Within ωB97M-V//ωB97X-D3(BJ), gaseous MoCp2(OH) (name: bis(cyclopentadienyl)(hydroxo)molybdenum) is found to have a Mo 4d weight in the hole orbital created by vertical ionization of 66 %, a C 2p weight in the hole orbital created by vertical ionization of 18 %, an O 2p weight in the hole orbital created by vertical ionization of 14 % and a √⟨r²⟩ of the orbital emptied upon vertical ionization of 1.6 Å.

gaseous MoCl2(CO) (name: carbonyldichloromolybdenum) was studied in ωB97M-V//ωB97X-D3(BJ) (remark: a ground state's spin is unsure), where its Mo 4d weight in the hole orbital created by vertical ionization equals 66 %, its Cl 3p weight in the hole orbital created by vertical ionization equals 31 % and its √⟨r²⟩ of the orbital emptied upon vertical ionization equals 1.6 Å.

Within ωB97M-V//ωB97X-D3(BJ), gaseous Mo(cod) (name: (1,5-cyclooctadiene)molybdenum) is found to have a Mo 4d weight in the hole orbital created by vertical ionization of 92 % and a √⟨r²⟩ of the orbital emptied upon vertical ionization of 1.3 Å.

Within ωB97M-V//ωB97X-D3(BJ), gaseous MoCl(PMe3)2 (name: chlorobis(trimethylphosphine)molybdenum) is found to have a Mo 4d weight in the hole orbital created by vertical ionization of 63 %, a Mo 5s weight in the hole orbital created by vertical ionization of 11 %, a C 2p weight in the hole orbital created by vertical ionization of 7 %, a P 3p weight in the hole orbital created by vertical ionization of 6 %, a fraction of the vertically ionized orbital outside the occupied free-atom shells of 5 % and a √⟨r²⟩ of the orbital emptied upon vertical ionization of 1.9 Å.

Within ωB97M-V//ωB97X-D3(BJ), gaseous Mo(NtBu)2(NMe2) (name: bis(tert-butylimido)(dimethylamido)molybdenum) is found to have a Mo 4d weight in the hole orbital created by vertical ionization of 58 %, a Mo 5s weight in the hole orbital created by vertical ionization of 22 %, a N 2p weight in the hole orbital created by vertical ionization of 14 % and a √⟨r²⟩ of the orbital emptied upon vertical ionization of 1.6 Å.

Within ωB97M-V//ωB97X-D3(BJ), gaseous Mo(CO)5(PF3) (name: pentacarbonyl(trifluorophosphine)molybdenum) is found to have a Mo 4d weight in the hole orbital created by vertical ionization of 66 %, an O 2p weight in the hole orbital created by vertical ionization of 20 %, a C 2p weight in the hole orbital created by vertical ionization of 12 % and a √⟨r²⟩ of the orbital emptied upon vertical ionization of 1.9 Å.

Within ωB97M-V//ωB97X-D3(BJ), gaseous Mo(C2H4)(CO)3 (name: tricarbonyl(ethylene)molybdenum) is found to have a Mo 4d weight in the hole orbital created by vertical ionization of 67 %, an O 2p weight in the hole orbital created by vertical ionization of 17 %, a C 2p weight in the hole orbital created by vertical ionization of 13 % and a √⟨r²⟩ of the orbital emptied upon vertical ionization of 1.7 Å.

Within ωB97M-V//ωB97X-D3(BJ), gaseous MoMe2 (name: dimethylmolybdenum) is found to have a Mo 4d weight in the hole orbital created by vertical ionization of 50 %, a Mo 5s weight in the hole orbital created by vertical ionization of 36 %, a C 2p weight in the hole orbital created by vertical ionization of 9 % and a √⟨r²⟩ of the orbital emptied upon vertical ionization of 1.6 Å.